Computed values

gas-phase reaction TiF3(OH) → TiF3 + OH by PBE0-D3(BJ) -> Ti-O bond length to the leaving ligand in the reactant 1.766 Å, overall Wiberg-Mayer bond order between the leaving ligand and the rest of the complex 1.08, k_rel (relaxed force constant) of the bond undergoing dissociation 388 N/m, q_Bader(LG), reactant (LG = leaving group) -0.54 e, D_e (frozen fragment geometries) 474 kJ mol⁻¹